Calculated properties

r2SCAN+rVV10 predicts that ordered Sn0.5Ge0.5Se0.5Te0.5 (space group No. 6) ([100], [010] shear strain component = +1.8%) has a hole eff. mass (directional harmonic avg.) of 0.404 mₑ, a strain energy E_s of 1.002 meV per atom and a shear stress component of 0.637 GPa.